Crystal, Space group, Theory, Density of states within about 0.4 eV of the Fermi energy [states/eV per atom]
NbSi, "P2₁3, No. 198", vdW-DF3-opt2, 0.518
Pd2Pt6Si, Immm, PBEsol, 0.955